DFT (r2SCAN) predicts that the (101) surface plane of orthorhombic CaNiGe (space group Pnma) (spin polarization neglected) has a surface energy σ of 0.7 J m⁻².

r2SCAN+rVV10 predicts that the (111) surface plane of cubic La2OsZn (space group Fm-3m) has a surface energy σ of 0.8 J m⁻².

DFT (PBE) gives the (10-10) surface plane of alpha-Sc a surface energy σ of 1.2 J m⁻².

DFT (PBE) predicts that the (110) surface plane of tetragonal MgHg2 (space group I4/mmm) has a surface energy σ of 0.3 J m⁻².

DFT (r2SCAN) predicts that the (110) surface plane of cubic Li3Pd (space group Fm-3m) has a surface energy σ of 0.7 J m⁻².

DFT (r2SCAN) gives the (0001) surface plane of rhombohedral NaTh3As4 (space group R-3m) (alternative slab cut) a surface energy σ of 0.7 J m⁻².

DFT (r2SCAN) gives the (01-11) surface plane of trigonal Lu2O2S (space group P-3m1) a surface energy σ of 0.9 J m⁻².

r2SCAN+rVV10 gives the (10-11) surface plane of hexagonal LaPt2B (space group P6222) a surface energy σ of 1.7 J m⁻².

DFT (PBE) predicts that the (001) surface of LiBaCuGe (space group P21/m) has a surface energy σ of 0.6 J m⁻².

r2SCAN+D4 gives the (0001) surface plane of trigonal CdI (space group P-3m1) a surface energy σ of 0.1 J m⁻².

DFT (PBE) gives the (101) surface of BaPtCd (space group Pnma) a surface energy σ of 0.5 J m⁻².

DFT (r2SCAN) predicts that the (111) surface plane of orthorhombic Y2Ru2Al (space group Cmmm) has a surface energy σ of 1.1 J m⁻².